DFT results

ZnInGaO4 [R3m], La on Zn's site, ordered model, charge +1, no free-carrier scattering, 1e20 defects/cm³, averaged over directions | r²SCAN + T-matrix and Boltzmann transport (remark: this method missed its lab check on dopants that give free carriers; the defect's scattering is probably a little low; the real, disordered material conducts heat much less well) | lattice thermal conductivity at 300 K (free paths limited by boundaries to 20 nm): 4.72 W/(m K) | lattice thermal conductivity at 300 K (free paths limited by boundaries to 100 nm): 7.06 W/(m K) | lattice thermal conductivity at 300 K (free paths limited by boundaries to 1000 nm): 9.94 W/(m K)
4H-silicon carbide [P6_3mc, hexagonal], point defect B_Si, 4H structure, h site of the Si sublattice, defect charge -1, 1 × 10^20 defects per cm³, scattering by free carriers omitted, mean over directions | r²SCAN + T-matrix and Boltzmann transport (remark: this method missed its lab check on dopants that give free carriers) | lattice thermal conductivity at 300 K (with only the defect's mass change): 371 W/(m K)
diamond (carbon), point defect Na_i, 1×10²⁰ cm⁻³ of defects in the +1 charge state, neglecting phonon-carrier scattering | r²SCAN + T-matrix and Boltzmann transport (remark: this method missed its lab check on dopants that give free carriers) | lattice thermal conductivity at 300 K (free paths limited by boundaries to 20 nm): 54.3 W/(m K) | lattice thermal conductivity at 300 K (free paths limited by boundaries to 100 nm): 124 W/(m K) | lattice thermal conductivity at 300 K (free paths limited by boundaries to 1000 nm): 238 W/(m K)
magnesium oxide, point defect As_O, charge state -1, free-carrier scattering neglected | PBEsol (partly with r²SCAN force constants) + T-matrix and Boltzmann transport (remark: the same calculation in r2SCAN missed its lab check on dopants that give free carriers; the defect's scattering is probably a little low) | lattice thermal conductivity at 300 K (1e17 defects/cm³): 54.2 W/(m K) | lattice thermal conductivity at 300 K (1e18 defects/cm³): 53.8 W/(m K) | lattice thermal conductivity at 300 K (1e19 defects/cm³): 50.2 W/(m K) | lattice thermal conductivity at 300 K (1e20 defects/cm³): 35.1 W/(m K) | lattice thermal conductivity at 300 K (1e21 defects/cm³): 15.7 W/(m K)
aluminum arsenide, point defect F_As, 1×10²⁰ cm⁻³ neutral defects, fluorine relaxed off-site into a vacancy–interstitial-like configuration | r²SCAN + T-matrix and Boltzmann transport (remark: this method missed its lab check) | lattice thermal conductivity at 300 K (free paths limited by boundaries to 20 nm): 6.24 W/(m K) | lattice thermal conductivity at 300 K (free paths limited by boundaries to 100 nm): 11.7 W/(m K) | lattice thermal conductivity at 300 K (free paths limited by boundaries to 1000 nm): 19.5 W/(m K)
gallium nitride, point defect Br_N, +2 charge state, 1 × 10²⁰ defects per cm³, excluding scattering by free carriers, isotropic average | PBEsol (partly with r²SCAN force constants) + T-matrix and Boltzmann transport (remark: the same calculation in r2SCAN missed its lab check on dopants that give free carriers; the defect's scattering is probably a little low) | lattice thermal conductivity at 300 K (free paths limited by boundaries to 20 nm): 14.2 W/(m K) | lattice thermal conductivity at 300 K (free paths limited by boundaries to 100 nm): 27.9 W/(m K) | lattice thermal conductivity at 300 K (free paths limited by boundaries to 1000 nm): 49.1 W/(m K)
monoclinic gallium oxide, point defect As_O, threefold-coordinated O site with two tetrahedral Ga neighbors, +1 charge state, free-carrier scattering neglected, defect concentration 1×10²⁰ cm⁻³, directionally averaged | r²SCAN + T-matrix and Boltzmann transport (remark: this method missed its lab check on dopants that give free carriers) | lattice thermal conductivity at 300 K (with only the defect's mass change): 17.6 W/(m K)
sapphire (alumina), point defect Sb_Al, direction-averaged, at a neutral defect density of 1e20 cm^-3 | r²SCAN + T-matrix and Boltzmann transport (remark: this method missed its lab check; may not be converged in the phonon mesh) | lattice thermal conductivity at 300 K (free paths limited by boundaries to 20 nm): 10.5 W/(m K) | lattice thermal conductivity at 300 K (free paths limited by boundaries to 100 nm): 15.7 W/(m K) | lattice thermal conductivity at 300 K (free paths limited by boundaries to 1000 nm): 22.0 W/(m K)
aluminum antimonide, point defect Si_Sb, 1×10²⁰ cm⁻³ of defects in the -1 charge state, neglecting phonon-carrier scattering | HSE06 (partly with r²SCAN force constants) + T-matrix and Boltzmann transport (remark: the same calculation in r2SCAN missed its lab check on dopants that give free carriers; the defect's scattering is probably a little low) | lattice thermal conductivity at 300 K (with only the defect's force-constant change): 60.5 W/(m K)
wurtzite InN [P63mc], vacancy on In's site, charge -3, no free-carrier scattering, 1e20 defects/cm³ | HSE06 (partly with r²SCAN force constants) + T-matrix and Boltzmann transport (remark: the same calculation in r2SCAN missed its lab check on dopants that give free carriers; the defect's scattering is probably a little low; a lower structure may have been missed; this charge state may not be the stable one) | lattice thermal conductivity at 300 K (perpendicular to c): 35.7 W/(m K) | lattice thermal conductivity at 300 K (along c): 38.4 W/(m K)
zinc-blende GaAs [F-43m], Mo on Ga's site, charge -1, no free-carrier scattering, 1e20 defects/cm³ | PBEsol (partly with r²SCAN force constants) + T-matrix and Boltzmann transport (remark: the same calculation in r2SCAN missed its lab check on dopants that give free carriers; the defect's scattering is probably a little low; the change in the bonds probably reaches beyond the atoms calculated; from a small supercell, whose images affect the defect strongly; sensitive to a small gap between the defect's levels) | lattice thermal conductivity at 300 K (with only the defect's force-constant change): 28.8 W/(m K)
wurtzite AlN [P63mc], Fe on Al's site, neutral, 5 unpaired electrons, averaged over directions | r²SCAN + T-matrix and Boltzmann transport (remark: this method missed its lab check; leaves out scattering by the defect's spin or reorientation) | lattice thermal conductivity at 300 K (1e17 defects/cm³): 344 W/(m K) | lattice thermal conductivity at 300 K (1e18 defects/cm³): 340 W/(m K) | lattice thermal conductivity at 300 K (1e19 defects/cm³): 307 W/(m K) | lattice thermal conductivity at 300 K (1e20 defects/cm³): 198 W/(m K) | lattice thermal conductivity at 300 K (1e21 defects/cm³): 82.4 W/(m K)